Computed values

- gas-phase reaction WCl5(AsH3) → WCl5 + AsH3: a collision-limit estimate on ωB97M-V//PBE0-D3(BJ) (remark: not checked against measurements; spin-orbit coupling is treated only roughly; at the collision or kT/h limit) log10 of an upper bound on the high-pressure rate constant in s⁻¹ (300 °C) 13.1
- C2H4 on the θ-CuAl2(101) surface terminated by Al and Cu: rev-vdW-DF2 (remark: this method missed its lab check) adsorption energy (negative if bound) -0.51 eV, formation energy (against CH4(g) and H2(g)) 1.85 eV
- amorphous HfO2 on amorphous Al2O3, O atom (bonded to 2 Al at 1.75 to 1.77 Å with an angle of 110°; 4.8 Å into the amorphous Al2O3 from the interface) in a stack: PBEsol ΔSCF on HSE06 geometries (remark: atoms' shifts narrowly missed their lab check; one small model of the interface) core-level O 1s binding-energy shift (relative to the mean line inside the amorphous Al2O3) -0.42 eV, initial-state part of the O 1s shift (relative to the mean line inside the amorphous Al2O3) -0.34 eV, final-state (screening) part of the O 1s shift (relative to the mean line inside the amorphous Al2O3) -0.08 eV
- MgF2 (P42/mnm), rutile-type lattice, shear plane (110), shear direction [001], with relaxation of all other stresses: DFT-r2SCAN volume change (at 1.4% shear strain) 0.0 %, volume change (at 3.5% shear strain) 0.0 %, volume change (at 7% shear strain) 0.1 %, volume change (at 10.5% shear strain) 0.2 %, volume change (at 14% shear strain) 0.4 %, volume change (at 17.5% shear strain) 0.6 %
- β-Si3N4(0001) with 6.0 NH2 and 6.0 NH per nm², band of the antisymmetric Hf-N stretch of NH2 bonded to Hf (mixed with the rock of NH2 bonded to Hf; one mode per cell) at the reacting site after the step N-Hf(NH2)(NEtMe)2* + NH3 → N-Hf(NH2)2(NEtMe)* + HNEtMe (earlier: Hf(NEtMe)4 binds at N-H and loses NEtMe as HNEtMe, then NH3 replaces the grafted group's NEtMe with NH2, releasing HNEtMe), 1.5 nm² cell: r²SCAN+rVV10 (remark: not checked against measurements; the product may have lower forms; less sure, as it couples to atoms that were held) infrared intensity (per cell, field normal to the surface) 0.0 km/mol
- reaction RuCp2* → Ru(cyclo[CCHCHCHCH])(Cp)* + H* on Ru(10-11): harmonic transition-state theory on RPBE//rev-vdW-DF2 (remark: an adsorbate's ring lies on the surface, and has nearly left its metal) log10 of the backward rate constant in s⁻¹ (300 °C, per site at unit coverages) -10.7
- clean Mo(110), band of the bend of CH bonded to two C and Mo (the 3rd highest in wavenumber of 3 such; 2 modes per cell) at the reacting site after the step C5H5* → C5H4* + H* (earlier: Cp is adsorbed alone), cell area 1.1 nm²: rev-vdW-DF2 (remark: not checked against measurements; the product may have lower forms) infrared intensity (per cell, field normal to the surface) 15 km/mol
- wurtzite AlN, hafnium-hafnium pair (Hf_Al–Hf_Al), charge +1, spin 1/2, about Cs symmetry, nucleus: Al with 4 N at 1.88 to 1.89 Å, 3.19 Å from the atom with the most spin, mean of 2 alike: DD-PBE0 on HSE06 geometries (remark: the isotropic part lacks core polarization) isotropic ²⁷Al hyperfine coupling a 14.1 MHz, axial ²⁷Al hyperfine coupling b (A∥ = a + 2b) 0.82 MHz
- W (Pm-3n), La on W's site, the lowest of the inequivalent sites: DFT-r2SCAN (remark: not checked against measurements) solution energy (against bulk La) 4.91 eV
- clean Cu(111), Al atom (bonded to 9 Cu of the surface) of the adsorbed product of the step AlMe* → Al* + Me* (earlier: AlMe3 monomer dissociates at its bond to Me, then the fragment gives Me to the face), at a coverage of 1.14/nm²: RPBE ΔSCF on r²SCAN+rVV10 geometries (remark: its lab check passed, but had no case like this; its calibration, in a metal, may not carry over; the product may have lower forms) core-level Al 2p3/2 binding energy (from the Fermi level, calibrated to one measured line) 72.45 eV
- hydroxylated α-Al2O3(0001) surface with 15.3 bridging OH groups per nm², band of the C-C stretch of CH bonded to two C and Ru (mixed with the bend of CH bonded to two C and Ru; scissor of CH2 bonded to two C; one mode per cell) at the reacting site after the step Ru(chd)(CO)3 → Ru(chd)(CO)2* + CO (chd = 1,3-cyclohexadiene), cell area 1.4 nm²: rev-vdW-DF2 (remark: such values missed their lab check in r2SCAN+rVV10; the product may have lower forms) harmonic wavenumber 1433 cm-1
- SiH2Cl adsorbed on a silicon-terminated NbSi2(10-12) slab precovered with 16.3 fluorine atoms per nm², surface cell area 1.53 nm²: rev-vdW-DF2 (remark: this method missed its lab check on clean surfaces; the surface itself rearranges; the layer rearranges into a higher form than its reference, and a lower one may exist; the layer has a lower arrangement that the search missed; may include a further rebuilding of the surface) formation energy (against SiH4(g), HCl(g) and H2(g)) -0.08 eV, change in adsorption energy from the clean surface (positive if weaker) 1.70 eV
- MgZn7Se8 (F-43m), Al on Zn's site, an ordered alloy, on the 24g site with 4 Se neighbours at a mean 2.46 Å: DFT-r2SCAN Bader charge of the Al atom (defect charge +1) 2.25 e
- an extra Co atom in densified amorphous SiO2, charge +2, Fermi level at mid-gap, mean over cells' lowest sites: DD-PBE0 on r²SCAN geometries (remark: not checked against measurements; the glass is a bond-switching model) solution energy (against a free Co atom) -1.98 eV
- α-cristobalite SiO2(101) terminated by 4.9 non-geminal single silanol groups per nm², reaction O-Sb(NMe2)2* + H2O + H2O → O-Sb(NMe2)(OH)* + HNMe2 + H2O (co-reactant's ligand exchange; following O-H* + Sb(NMe2)3 → O-Sb(NMe2)2* + HNMe2; the grafted Sb is bonded to one O of the surface), 1.63 nm² surface cell: transition-state theory on r²SCAN+rVV10 (remark: this method missed its lab check on barriers; the products lie above the transition state) log10 of the rate constant of crossing the barrier in s⁻¹ (from the adsorbed state, 100 °C) 7.8, log10 of the rate constant of crossing the barrier in s⁻¹ (from the adsorbed state, 200 °C) 8.6, log10 of the rate constant of crossing the barrier in s⁻¹ (from the adsorbed state, 300 °C) 9.1, log10 of the rate constant of crossing the barrier in s⁻¹ (from the adsorbed state, 400 °C) 9.4
- the aqueous cleavage of the Si-C bond of SiF3-CH2SiH3 (a cluster model of SiC or SiCO) by NH2O⁻, 3 further explicit waters, etchant at 1 mol/L, associative path: r²SCAN-D4/SMD//B3LYP-D4 (remark: this method missed its lab check) Gibbs energy of the reactant complex relative to the separated reactants (25 °C) 25.6 kJ/mol, Gibbs energy of the first intermediate relative to the separated reactants (adduct, 25 °C) -45.7 kJ/mol, Gibbs energy of the second transition state relative to the separated reactants (Si-O forms, 25 °C) -6.0 kJ/mol, Gibbs energy of the second intermediate relative to the separated reactants (adduct, 25 °C) -16.5 kJ/mol, Gibbs energy of the third transition state relative to the separated reactants (3 H transfers, 25 °C) 10.4 kJ/mol, Gibbs energy of the third intermediate relative to the separated reactants (adduct, 25 °C) -13.4 kJ/mol